Task: estimate the PBEsol+SOC result for L21 AlCo2Mn (-1.2% (111) biaxial strain).
Answer: calculated VBM–CBM gap 0.0 eV

Q: What does PET-OMAD-S+D3(BJ) (machine-learned potential) give for orthorhombic Br3Cl3Hg4I2 in Fmm2?
A: The max. Γ phonon freq. (computed cell) is 246.3 cm^-1.

Task: estimate the PET-OMAD-S+D3(BJ) (machine-learned potential) result for In3GaSe2S2 in Cm (at 6 GPa) (remark: without LO-TO splitting).
Answer: top zone-centre optical mode 309 cm^-1

Q: What does r²SCAN give for monoclinic BrCl3Cs2InK in Pm?
A: The max. Γ phonon freq. (computed cell) is 135.9 cm^-1 and the mixing enthalpy with respect to P2/m Cs2KInBr4 and P2/m Cs2KInCl4 is 3.095 meV per atom.

Q: What does r²SCAN give for rhombohedral AgMgSr2 in R3m?
A: The ρλ perpendicular to the c-axis is 17.27 10⁻¹⁶ Ω m² and the ρ × λ parallel to the c axis is 20.37 10⁻¹⁶ Ω m².

Task: estimate the HSE06 result for tetragonal Ag2RuSc3 in P4/mmm (remark: without LO-TO splitting).
Answer: top zone-centre optical mode 307 cm^-1

Task: estimate the HISS result for triclinic Cd2Mg2S5SeZn2 in P1.
Answer: calculated VBM–CBM gap 3.5 eV

Q: What does r²SCAN give for cubic AlAsBa2O6 in Fm-3m?
A: The CBM effective mass is 0.22 mₑ.